a-InGaZnO4, In atom (bonded to 5 O; 2.69 Å from the defect) at interstitial H (charge +1; as a hydroxyl; nearest metals Ga at 2.5 Å, In at 2.7 Å, In at 2.8 Å, Ga at 3.1 Å and In at 3.1 Å) | HSE06 on r2SCAN geometries (remark: such values missed their lab check, which had only other elements; a learned potential made the glass) | quadrupole coupling constant C_Q of ¹¹⁵In: -158 MHz